Computed values

Formula & Space group & System & Method & Remark & Result \\
\hline
Na2SrO2 & P-3m1 & - & DSH & - & calculated widest DOS gap near the Fermi level E_F 6.070 eV; calculated E_gap (HOMO-LUMO) 6.070 eV \\
CaBi2S4 & - & neutral point defect V_Bi in a sheet, 28 atoms/cell & r2SCAN+D3(BJ)-ATM & doubtful & calculated widest DOS gap near the Fermi level E_F 1.017 eV \\
In3Ga3SeTe5 & Cm & point defect Hg_Ga (site 2 of 3), 1-in-9 replacement & HSE06+D3(BJ) & - & calculated widest DOS gap near the Fermi level E_F 0.761 eV; calculated E_gap (HOMO-LUMO) 0.000 eV \\
Y3Sc2InN6 & P2/m & neutral point defect Sc_Y (site 2 of 2), 24 atoms/cell & BEEF-vdW & - & calculated widest DOS gap near the Fermi level E_F 0.601 eV; calculated E_gap (HOMO-LUMO) 0.601 eV \\